| Compound | Space group | Theory | Energy spacing of the two uppermost valence bands [eV] |
|---|---|---|---|
| Ba6Sc2Ga4O15 | P2/c, No. 13 | r²SCAN | 0.00 |